r2SCAN predicts that SrBaSi (P4<sub>2</sub>/mmc) has a volume of 40.1 Å3/atom. r2SCAN gives AgInAt<sub>4</sub> (I-4) (under biaxial strain of +1.6% in the (001) plane) a volume of 46.8 Å3/atom. HSE06 gives In4NAs3 (Amm2) (-1.5% biaxial strain in the (001) plane) a volume of 24.4 Å3/atom. GFN1-xTB (tight binding) predicts that Si7C (Pmm2) has a volume of 18.8 Å3/atom. r²SCAN+D3(BJ) gives VIr<sub>2</sub>Zn (P4/mmm) a volume of 13.5 Å3/atom. BLYP predicts that TiNi<sub>5</sub> (Cmmm) has a volume of 12.0 Å3/atom. PET-MAD-S 1.6+D3(BJ) (machine-learned potential) predicts that Cd3PClI2 (Pm) has a volume of 33.5 Å3/atom. PBEsol predicts that PtNiGe<sub>2</sub>Si<sub>2</sub> (R-3m) (uniaxial strain ∥ [0001]: +1.2%) has a volume of 15.6 Å3/atom.